Calculated properties

Task: estimate the rVV10 result for CaMgAg4Au in I-4m2 (remark: doubtful: it includes the strain energy of another functional's geometry).
Answer: enthalpy of mixing ΔH_mix from the I-4m2 end members CaMgAg5 and CaMgAu5 4.852 meV/atom